DFT results

- Pt3Pd2Zn4 (P-3m1), (0001) surface, 8.0 Å film: r2SCAN+rVV10+SOC (remark: doubtful) density of states within about 0.2 eV of the Fermi level 0.282 states/eV per atom
- CoFe5Mn2 (11-20) (P-6m2, hexagonal), 6.1 Å thick: DFT-r2SCAN density of states within about 0.2 eV of the Fermi level 0.690 states/eV per atom, spin polarisation near the Fermi level -59.40 %, largest spin moment on one atom 4.219 μB
- Bi3La, film with its surfaces parallel to the (100) planes, approximately 9 Å in thickness, {110}-oriented with respect to the parent tetragonal axes: DFT-HSE06 density of states within about 0.2 eV of the Fermi level 0.481 states/eV per atom
- Ag2SeTe2 (100) (C2/m, monoclinic), 13.8 Å thick: TASK density of states within about 0.2 eV of the Fermi level 0.366 states/eV per atom
- MoCoNi2Si5 (I-4m2), (100) surface, 5.6 Å film: vdW-DF2 density of states within about 0.2 eV of the Fermi level 0.751 states/eV per atom
- Hf2InN (R3m), (11-20) surface, 9.6 Å film: TASK density of states within about 0.2 eV of the Fermi level 0.411 states/eV per atom
- BaCo2Ga5 (100) (Immm, orthorhombic), 10.1 Å thick: DFT-PBEsol density of states within about 0.2 eV of the Fermi level 0.679 states/eV per atom
- Rh5W (010) (Amm2, orthorhombic), 5.4 Å thick: DFT-r2SCAN density of states within about 0.2 eV of the Fermi level 1.426 states/eV per atom
- Sc2ZnGa, (110) film, about 9 Å thick: WC density of states within about 0.2 eV of the Fermi level 0.916 states/eV per atom
- Y3NbRu4 (P4/mmm), (110) surface, 4.6 Å film: DFT-PBEsol density of states within about 0.2 eV of the Fermi level 0.742 states/eV per atom
- Ge2LaNi4 (101) (I4/mcm, tetragonal), 10.5 Å thick: DFT-HSE06 density of states within about 0.2 eV of the Fermi level 0.443 states/eV per atom
- Al3Ca3NiSi2 (10-10) (P-62m, hexagonal), 11.8 Å thick: BLYP density of states within about 0.2 eV of the Fermi level 0.616 states/eV per atom
- CoGaMnPt (F-43m, cubic): DFT-HSE06 density of states within about 0.2 eV of the Fermi level 0.244 states/eV per atom, spin polarisation near the Fermi level 8.11 %, largest spin moment on one atom 3.930 μB
- Ti2Mo3 (R-3m), (11-20) surface, 13.2 Å film: DFT-r2SCAN density of states within about 0.2 eV of the Fermi level 0.976 states/eV per atom
- CaLa4Mg5 (110) (P4/mmm, tetragonal), 11.1 Å thick: HSE03 (remark: doubtful) density of states within about 0.2 eV of the Fermi level 0.828 states/eV per atom
- BaCo2N2 (I4/mcm, tetragonal): DFT-PBEsol density of states within about 0.2 eV of the Fermi level 0.201 states/eV per atom
- FeIr2Rh, film with its surfaces parallel to the (100) planes, ~8 Å slab cut parallel to {110} of the tetragonal parent structure, with Cr occupying the outermost Fe sites: DFT-r2SCAN density of states within about 0.2 eV of the Fermi level 1.259 states/eV per atom, spin polarisation near the Fermi level 22.24 %, largest spin moment on one atom 3.249 μB
- SnZr2 (100) (P4/nmm, tetragonal), 4.1 Å thick: DFT-r2SCAN density of states within about 0.2 eV of the Fermi level 1.175 states/eV per atom
- AuCu3-type GaPu3 (311), 8.0 Å thick: DFT-r2SCAN (remark: not the ground state) density of states within about 0.2 eV of the Fermi level 1.429 states/eV per atom, spin polarisation near the Fermi level 46.25 %, largest spin moment on one atom 5.530 μB
- CoPTi (001) (Pnma, orthorhombic), 10.2 Å thick: DFT (LDA) density of states within about 0.2 eV of the Fermi level 0.805 states/eV per atom
- iron indium sulfide (I-42m, tetragonal): DFT-PBEsol density of states within about 0.2 eV of the Fermi level 0.331 states/eV per atom, spin polarisation near the Fermi level -99.93 %, shear modulus (Hill average) 17.78 GPa, Young's modulus (Hill average) 45.09 GPa, elastic constant C11 45.41 GPa, elastic constant C12 26.71 GPa
- MnTiVW (110) (F-43m, cubic), 4.2 Å thick: DFT-r2SCAN density of states within about 0.2 eV of the Fermi level 1.238 states/eV per atom
- Ni3WZn2 (P4/mmm, tetragonal): HSE12s density of states within about 0.2 eV of the Fermi level 0.391 states/eV per atom
- CuIr, film with its surfaces parallel to the (110) planes, ~8 Å slab cut parallel to {110} of the tetragonal parent structure, with Ag occupying the outermost Cu sites: DFT-PBEsol density of states within about 0.2 eV of the Fermi level 1.064 states/eV per atom